[r2SCAN+rVV10] AsSe2(310) slab [C2/m], top layer Se, then Se and As, from the bulk band edges: conduction band minimum below the vacuum level = 4.5 eV